Calculated properties

r2SCAN+rVV10 gives B3-type Zn₀.₆₇Mg₀.₃₃O:Si with cation-site occupancies of 2.08% Si and 2.08% compensating vacancies (stress-free, Zn₃₀Mg₁₆SiO₄₈ SQS supercell, one configuration) (remark: not checked against measurements) an energy relative to the wurtzite phase of 27.1 meV per formula unit.
r2SCAN+rVV10 predicts that Ca/Ge co-substituted AlN in the layered hexagonal phase, kept flat, with cation-site fractions of 25% and 25%, respectively (stress-free, Al₂₄Ca₁₂Ge₁₂N₄₈ SQS supercell, one configuration) (remark: not checked against measurements) has an energy relative to the wurtzite phase of 297.2 meV per formula unit.
DFT (LDA) gives Ca/Nb co-substituted GaN in the layered hexagonal phase, kept flat, with cation-site fractions of 8.33% and 4.17%, respectively (stress-free, Ga₄₂Ca₄Nb₂N₄₈ SQS supercell, one configuration) (remark: not checked against measurements) an energy relative to the wurtzite phase of 360.9 meV per formula unit.
DFT-PBEsol predicts that halite-type Zn₀.₆₇Mg₀.₃₃O with strontium replacing 16.7% of the host cations (stress-free, Zn₂₄Mg₁₆Sr₈O₄₈ SQS supercell, one configuration) (remark: the same calculation in r2SCAN+rVV10 missed its lab check) has an energy relative to the wurtzite phase of 67.4 meV per formula unit.
DFT (LDA) gives Mg/Mo co-substituted AlN in the layered hexagonal phase, kept flat, with cation-site fractions of 37.5% and 12.5%, respectively (stress-free, Al₂₄Mg₁₈Mo₆N₄₈ SQS supercell, one configuration) (remark: not checked against measurements; an electronic state is unsure; a structure has almost no gap, so the k-mesh may be too coarse; sensitive to the k-mesh or electronic state) an energy relative to the wurtzite phase of -20.4 meV per formula unit.
DFT (LDA) gives ZB ZnS containing 4.17% magnesium (cation basis) (stress-free, Zn₄₆Mg₂S₄₈ SQS supercell, one configuration) (remark: not checked against measurements) an energy relative to the wurtzite phase of -6.1 meV per formula unit.
r2SCAN+rVV10 predicts that Mg/Mo co-doped zinc-blende GaN (25% Mg and 8.33% Mo, as fractions of cation sites) (stress-free, Ga₃₂Mg₁₂Mo₄N₄₈ SQS supercell, one configuration) (remark: not checked against measurements) has an energy relative to the wurtzite phase of -16.3 meV per formula unit.
r2SCAN+rVV10 gives rock salt ZnO with Li on 16.7% of the cation sites and Sc on 16.7% of the cation sites (stress-free, one quasi-random Zn32Li8Sc8O48 cell) (remark: this method missed its lab check) an energy relative to the wurtzite phase of -56.3 meV per formula unit.
HSE06 on r2SCAN+rVV10 geometries predicts that Li/Al co-substituted ZnO in the layered hexagonal phase, kept flat, with cation-site fractions of 8.33% and 8.33%, respectively (stress-free, Zn₄₀Li₄Al₄O₄₈ SQS supercell, one configuration) (remark: not checked against measurements) has an energy relative to the wurtzite phase of 86.8 meV per formula unit.
DFT (LDA) predicts that Mg+Zr co-substituted rocksalt AlN (cation-site fractions: 12.5% Mg, 12.5% Zr) (stress-free, Al₃₆Mg₆Zr₆N₄₈ SQS supercell, one configuration) (remark: the same calculation in r2SCAN+rVV10 missed its lab check) has an energy relative to the wurtzite phase of 59.1 meV per formula unit.
r2SCAN+rVV10 gives layered hexagonal (held flat) AlN with Mg on 18.8% of the cation sites and compensating vacancies on 6.25% of the N sites (stress-free, one quasi-random Al39Mg9N45 cell) (remark: not checked against measurements) an energy relative to the wurtzite phase of 79.5 meV per formula unit.
DFT-r2SCAN predicts that layered hexagonal phase of ZnO with scandium on 8.33% of the cation sites and a compensating cation-vacancy concentration of 4.17% of those sites, constrained to stay flat (stress-free, Zn₄₂Sc₄O₄₈ SQS supercell, one configuration) (remark: not checked against measurements) has an energy relative to the wurtzite phase of 62.5 meV per formula unit.
DFT (LDA) predicts that layered hexagonal (held flat) ZnS with Mg on 41.7% of the cation sites (stress-free, one quasi-random Zn28Mg20S48 cell) (remark: not checked against measurements) has an energy relative to the wurtzite phase of 218.9 meV per formula unit.
DFT (LDA) predicts that rock salt GaN with As on 2.08% of the anion sites (no applied stress or strain, modeled with a Ga₄₈N₄₇As cell) (remark: the same calculation in r2SCAN+rVV10 missed its lab check) has an energy relative to the wurtzite phase of 903.2 meV per formula unit.
DFT-PBEsol gives zinc blende Al0.67Sc0.33N with Zn on 4.17% of the cation sites and Hf on 4.17% of the cation sites (stress-free, one quasi-random Al28Sc16Hf2Zn2N48 cell) (remark: not checked against measurements) an energy relative to the wurtzite phase of 110.1 meV per formula unit.
DFT (LDA) gives Mg/Ti co-substituted Al₀.₆₇Sc₀.₃₃N in the layered hexagonal phase, kept flat, with cation-site fractions of 4.17% and 4.17%, respectively (stress-free, Al₂₈Sc₁₆Ti₂Mg₂N₄₈ SQS supercell, one configuration) (remark: not checked against measurements) an energy relative to the wurtzite phase of 0.0 meV per formula unit.
DFT (LDA) gives zinc blende GaN with Be on 4.17% of the cation sites and Zr on 4.17% of the cation sites (stress-free, one quasi-random Ga44Be2Zr2N48 cell) (remark: not checked against measurements) an energy relative to the wurtzite phase of 22.4 meV per formula unit.
DFT (LDA) predicts that Be+Si co-substituted rocksalt AlN (cation-site fractions: 25% Be, 25% Si) (stress-free, Al₂₄Be₁₂Si₁₂N₄₈ SQS supercell, one configuration) (remark: the same calculation in r2SCAN+rVV10 missed its lab check) has an energy relative to the wurtzite phase of 428.6 meV per formula unit.
DFT (LDA) gives Be/Si co-doped zinc-blende GaN (25% Be and 25% Si, as fractions of cation sites) (stress-free, Ga₂₄Be₁₂Si₁₂N₄₈ SQS supercell, one configuration) (remark: not checked against measurements) an energy relative to the wurtzite phase of -16.4 meV per formula unit.
HSE06 on r2SCAN+rVV10 geometries gives Ca+Sn co-substituted rocksalt AlN (cation-site fractions: 25% Ca, 25% Sn) (stress-free, Al₂₄Ca₁₂Sn₁₂N₄₈ SQS supercell, one configuration) (remark: the same calculation in r2SCAN+rVV10 missed its lab check) an energy relative to the wurtzite phase of 243.5 meV per formula unit.
DFT (LDA) predicts that Al₀.₇₅Sc₀.₂₅N in the zinc blende structure with As on 4.17% of anion sites (stress-free, Al₃₆Sc₁₂N₄₆As₂ SQS supercell, one configuration) (remark: not checked against measurements) has an energy relative to the wurtzite phase of 104.9 meV per formula unit.
HSE06 on r2SCAN+rVV10 geometries gives layered hexagonal (held flat) AlN with Mg on 8.33% of the cation sites and Sn on 8.33% of the cation sites (stress-free, one quasi-random Al40Mg4Sn4N48 cell) (remark: not checked against measurements) an energy relative to the wurtzite phase of 216.3 meV per formula unit.
DFT (LDA) gives zinc blende Al0.75Sc0.25N with As on 2.08% of the anion sites (stress-free, one quasi-random Al36Sc12N47As cell) (remark: not checked against measurements) an energy relative to the wurtzite phase of 98.6 meV per formula unit.
DFT-PBEsol gives Li/Si co-doped zinc-blende GaN (12.5% Li and 25% Si, as fractions of cation sites) (stress-free, Ga₃₀Si₁₂Li₆N₄₈ SQS supercell, one configuration) (remark: not checked against measurements) an energy relative to the wurtzite phase of 40.5 meV per formula unit.
r2SCAN+rVV10 gives Zn+W co-substituted rocksalt GaN (cation-site fractions: 37.5% Zn, 12.5% W) (stress-free, Ga₂₄Zn₁₈W₆N₄₈ SQS supercell, one configuration) (remark: this method missed its lab check; a structure has almost no gap, so the k-mesh may be too coarse) an energy relative to the wurtzite phase of 462.1 meV per formula unit.
DFT (LDA) gives Li/Hf co-substituted GaN in the layered hexagonal phase, kept flat, with cation-site fractions of 8.33% and 16.7%, respectively (stress-free, Ga₃₆Hf₈Li₄N₄₈ SQS supercell, one configuration) (remark: not checked against measurements) an energy relative to the wurtzite phase of 251.5 meV per formula unit.
r2SCAN+rVV10 gives Mg+Zr co-substituted rocksalt AlN (cation-site fractions: 25% Mg, 25% Zr) (stress-free, Al₂₄Mg₁₂Zr₁₂N₄₈ SQS supercell, one configuration) (remark: this method missed its lab check) an energy relative to the wurtzite phase of -19.7 meV per formula unit.
r2SCAN+rVV10 gives rock salt GaN with Mg on 8.33% of the cation sites and Ge on 8.33% of the cation sites (stress-free, one quasi-random Ga40Mg4Ge4N48 cell) (remark: this method missed its lab check) an energy relative to the wurtzite phase of 756.9 meV per formula unit.
DFT-r2SCAN gives In/La co-substituted AlN in the layered hexagonal phase, kept flat, with cation-site fractions of 16.7% and 16.7%, respectively (stress-free, Al₃₂In₈La₈N₄₈ SQS supercell, one configuration) (remark: not checked against measurements) an energy relative to the wurtzite phase of 328.7 meV per formula unit.
DFT (LDA) predicts that Zn+Sn co-substituted rocksalt GaN (cation-site fractions: 4.17% Zn, 4.17% Sn) (stress-free, Ga₄₄Zn₂Sn₂N₄₈ SQS supercell, one configuration) (remark: the same calculation in r2SCAN+rVV10 missed its lab check) has an energy relative to the wurtzite phase of 839.4 meV per formula unit.
HSE06 on r2SCAN+rVV10 geometries gives Mg/Si co-substituted Al₀.₇₅Sc₀.₂₅N in the layered hexagonal phase, kept flat, with cation-site fractions of 8.33% and 8.33%, respectively (stress-free, Al₂₈Sc₁₂Si₄Mg₄N₄₈ SQS supercell, one configuration) (remark: not checked against measurements) an energy relative to the wurtzite phase of 120.7 meV per formula unit.
r2SCAN+rVV10 predicts that Mg/Ta co-substituted GaN in the layered hexagonal phase, kept flat, with cation-site fractions of 16.7% and 8.33%, respectively (stress-free, Ga₃₆Mg₈Ta₄N₄₈ SQS supercell, one configuration) (remark: not checked against measurements) has an energy relative to the wurtzite phase of 318.7 meV per formula unit.